* Br5Cl3Fr4Pd2 (Pmm2, no. 25): r2SCAN+rVV10 V/N 40.8 Å3/atom
* HoAg2In (Fm-3m): DFT-PBEsol PBEsol bandgap without the f bands for the valence state in the Hubbard-I approximation 0.0 eV
* Cs2TlTaS4 (Aem2): r2SCAN+rVV10 V/N 33.1 Å3/atom
* BaSrAlVO6 (F-43m): DFT-r2SCAN heat of formation -3.05 eV atom⁻¹
* ThGe2O6 (C2/m): DFT-r2SCAN mass density 7.04 g/cm³, energy of cohesion 5.94 eV atom⁻¹
* HgAu2Ti4N3 (mercury gold titanium nitride) (R-3m, no. 166): DFT-r2SCAN shear modulus 54.1 GPa, modulus of elasticity 146 GPa
* chalcopyrite AgAlS2 (I-42d): DD-r2SCANH with spin-orbit coupling DD-r2SCANH minimum direct gap minus fundamental gap 0.02 eV
* Lu4GaS8 (F-43m): DFT-PBE V/N 24.5 Å3/atom
* KPdF6 (R-3): DFT-r2SCAN mass density 3.85 g/cm³, energy relative to competing phases -14 meV atom⁻¹, energy of cohesion 3.06 eV atom⁻¹, density of states at the Fermi level 0.56 per eV per atom
* B2O7SiSr2 (P-421m, no. 113): DFT-HSE06 V/N 11.1 Å3/atom
* AgMo2F14 (silver molybdenum fluoride) (P-1, no. 2): r2SCAN+U V/N 13.7 Å3/atom
* Li-Cd-Pb compound Li5Cd2Pb2 (P-3m1, no. 164): DFT-r2SCAN net magnetic moment μ 0.00 Bohr magnetons per atom
* K2ReH6 (Fm-3m): DFT-PBE largest atomic magnetic moment 1.08 Bohr magnetons, magnetic polarization J 0.00 T, energy gain of the FM state over the most stable alternative spin configuration -1 meV per magnetic atom
* H2O2PdSr2 (I4/mmm, no. 139): DFT-r2SCAN V/N 12.8 Å3/atom
* AsLu2S (I41/amd, no. 141): DFT-r2SCAN V/N 21.1 Å3/atom
* PbZrF8 (lead zirconium fluoride) (P-1, no. 2): r2SCAN+rVV10 mass density 6.22 g/cm³, energy of cohesion 4.70 eV atom⁻¹